Task: estimate the HSE06 result for C6H14F2N2O10Sn2 (space group P-1, #2) (pressure: 1 GPa).
Answer: calculated minimum direct energy gap 3.894 eV and harmonic average of the effective mass of holes over crystal directions 2.244 mₑ

Task: estimate the PET-OMAD-S (machine-learned potential) result for GaTlLi2Se4 (space group Ama2, #40).
Answer: cell volume per atom 24.8 Å³/atom

Task: estimate the r2SCAN result for SnTl2BeTe4 (space group Fmm2, #42).
Answer: cell volume per atom 31.7 Å³/atom

Q: What does MACE-MPA-0 (machine-learned potential) give for Au3Sn (space group Fm-3m)?
A: The C11 is 81.01 GPa, the C12 is 96.79 GPa and the C44 is 14.72 GPa.

Task: estimate the r2SCAN result for YGa3 (space group Pm-3m) (-1% biaxial strain in the (001) plane).
Answer: density of electronic states g(E) within roughly 0.2 eV on either side of the Fermi level 0.384 states/eV per atom, mean Fermi velocity ⟨vF⟩ 7.932 10⁵ m/s, elastic strain energy 2.440 meV per atom and average in-plane stress (tensile positive) -1.879 GPa

Q: What does PET-OMat-S (machine-learned potential) give for W2Se3Te (space group P3m1, #156) (remark: doubtful: it includes the strain energy of another functional's geometry)?
A: The formation enthalpy is -0.40 eV/atom.

Task: estimate the EAM (force field) result for Ni3Co6MoTi2 (space group R3m, #160).
Answer: bulk modulus B 145 GPa

Task: estimate the SevenNet-l3i5 (machine-learned potential) result for NbCu (space group Pm-3m, #221).
Answer: cell volume per atom 15.3 Å³/atom

Task: estimate the EAM (force field) result for Pd2ZrMg (space group P63/mmc, #194) (remark: doubtful: it relaxed to a cell whose proportions differ from the given one's by over 8%).
Answer: bulk modulus B 119 GPa

Task: estimate the HSE06 result for Au4ScAs2 (space group P42/mnm, #136) (in the ScCu4As2 lattice).
Answer: calculated band gap 0.00 eV

Task: estimate the evGW@r2SCAN result for Pb2SnHf3O9 (space group Cmmm) (on the lattice of Pb2SnTi3O9).
Answer: threshold energy for strong absorption (10 per micrometer) 3.838 eV, reflectance at 589 nm 19.59 %, n at 589 nm 2.588, optical constant k at λ = 589 nm 0.000, n at 193 nm 2.526 and optical constant k at λ = 193 nm 1.434

Task: estimate the PET-OMat-S (machine-learned potential) result for cubic lanthanum aluminium oxide (remark: without LO-TO splitting).
Answer: highest Γ-point phonon frequency 645 cm-1